First-principles data

## fluorinated wurtzite ZnO(10-10), with 11.9 F per nm², surface Zn atom (bonded to 2 O and 2 F, and to O of the adsorbate; 2.6 Å below the adsorbate-free surface's top heavy atom) beside reacted acetylacetone (enol) (split into C5H7O2 (on Zn) and H (on O)), coverage 0.75 per nm²
HSE06 ΔSCF on r2SCAN+rVV10 geometries results
remark: its lab check passed, but had no case like this; the surface is metastable, as it has a lower form; its calibration, in a metal, may not carry over; other products may be lower
core-level Zn 2p3/2 binding energy (from the vacuum level of the adsorbate-free surface, calibrated to one measured line): 1028.83 eV